DFT results

* MgO, Pt_Mg, charge state +2: HSE06 separation between the platinum atom and each of its 6 nearest oxygen atoms 2.03 Å, force constant k of the Pt–O stretch (6 nearest O atoms) 12.9 eV/Å²